First-principles data

Compound, System, Method, Remark, ¹⁷O QCC (C_Q) [MHz]
amorphous InGaZnO4, "O atom (bonded to 1 In, 1 Ga and 2 Zn at 1.97 to 2.12 Å), defect-free, quenched sample 7", HSE06 on r2SCAN geometries, such values missed their lab check; a learned potential made the glass, 3.22